DFT results

## CoCu2 in Cmcm
GGA-PBEsol results
near-Fermi-level density of states (DOS, window half-width ≈ 0.4 eV): 0.980 states/eV per atom
spin polarization near the Fermi level: -63.66 %
max. atomic spin moment m_s: 1.520 Bohr magnetons

## Ni4Ti in #166
mBEEF results
near-Fermi-level density of states (DOS, window half-width ≈ 0.4 eV): 1.082 states/eV per atom
spin polarization near the Fermi level: -43.33 %
max. atomic spin moment m_s: 0.794 Bohr magnetons

## IrPtSi2 in P21/c, 2 + 2 superlattice
r²SCAN results
near-Fermi-level density of states (DOS, window half-width ≈ 0.4 eV): 0.160 states/eV per atom

## zeta-Nb4C3
SOGGA results
near-Fermi-level density of states (DOS, window half-width ≈ 0.4 eV): 0.352 states/eV per atom

## AlAuNiZr in #164
DFT-LDA results
near-Fermi-level density of states (DOS, window half-width ≈ 0.4 eV): 0.501 states/eV per atom

## HfTi2CrC2N2 in #8, 2:2 superlattice
WC results
near-Fermi-level density of states (DOS, window half-width ≈ 0.4 eV): 0.321 states/eV per atom
spin polarization near the Fermi level: 0.31 %
max. atomic spin moment m_s: 1.888 Bohr magnetons

## MnCoPtGa in F-43m
mBEEF results
near-Fermi-level density of states (DOS, window half-width ≈ 0.4 eV): 0.290 states/eV per atom
spin polarization near the Fermi level: 34.47 %
max. atomic spin moment m_s: 3.645 Bohr magnetons

## SnHf3 in #223
GGA-PBEsol results
near-Fermi-level density of states (DOS, window half-width ≈ 0.4 eV): 1.101 states/eV per atom

## Sn2Cd2Ir in #41, 1:1 superlattice
r²SCAN results
near-Fermi-level density of states (DOS, window half-width ≈ 0.4 eV): 0.484 states/eV per atom

## GaAu3La4 in #25
HSE results
near-Fermi-level density of states (DOS, window half-width ≈ 0.4 eV): 0.747 states/eV per atom

## ordered Ba0.5Sr0.5NiSn in #11, 2:2 superlattice
DFT-LDA results
near-Fermi-level density of states (DOS, window half-width ≈ 0.4 eV): 0.580 states/eV per atom

## BiTaTi in #129
GGA-PBEsol results
remark: doubtful: the average over energy may be far from the value at the Fermi level itself, and can even change the other way
near-Fermi-level density of states (DOS, window half-width ≈ 0.4 eV): 0.710 states/eV per atom